Computed values

PBEsol gives the Σ51 (117)[1-10] symmetric tilt grain boundary in diamond-cubic Si (remark: not checked against measurements; may depend on the cell's size) a grain boundary energy of 0.525 J/m².
r2SCAN predicts that the Σ11 (332)[1-10] symmetric tilt grain boundary in rock-salt ZrN (remark: not checked against measurements; a lower structure may exist) has a grain boundary energy of 1.956 J/m² and an excess volume per area of 0.56 Å.
PBEsol predicts that the (110) twin boundary of C54-type TiSi2 (with a the shortest axis and c the longest) (remark: not checked against measurements; a lower structure may exist) has a grain boundary energy of 1.074 J/m².
RPBE gives the Σ7 (321)[-111] symmetric tilt grain boundary in CsCl-type RuAl (remark: not checked against measurements) a grain boundary energy of 1.351 J/m².
r2SCAN predicts that the Σ15 (5-12)[11-2] symmetric tilt grain boundary in L12 Al3Sc (remark: not checked against measurements) has a grain boundary energy of 1.057 J/m² and an excess volume per area of 0.44 Å.
RPBE predicts that the [11-2]-axis Σ29(423) STGB in fcc-Cu (remark: the same calculation in r2SCAN missed its lab check) has a grain boundary energy of 0.783 J/m².
r2SCAN predicts that the Σ5 (210)[001] symmetric tilt grain boundary in bcc Mo (remark: this method missed its lab check) has a grain boundary energy of 2.16 J/m² and an excess volume per area of 0.24 Å.
RPBE gives the Σ3 (55-7)/(-1-13)[1-10] asymmetric tilt grain boundary in fcc Rh (remark: the same calculation in r2SCAN missed its lab check) a grain boundary energy of 1.116 J/m².